Computed values

Crystal	System	Theory	Remark	Bader charge on Kr [e]	Greatest distance moved by any atom of the glass [Å]	Strain energy stored in the glass [eV]
densified vitreous SiO$_{2}$	one Kr atom, at rest in the lowest-energy site of one cell, centered 2.73 Å from the nearest atom of the pristine glass, shortest contact Kr–O 2.93 Å	r²SCAN+rVV10	the glass is a bond-switching model	0.02	0.27	0.16